First-principles data

Compound  Space group  Method  Remark  Highest optical phonon frequency at Γ [cm⁻¹]
InAlN₂  P3m1  PET-OMAD-S (machine-learned potential)  without LO-TO splitting  702
YVO₂Se₂  P4̄m2  MACE-MPA-0 (machine-learned potential)  doubtful: it relaxed to a cell whose proportions differ from the given one's by over 8%; without LO-TO splitting  448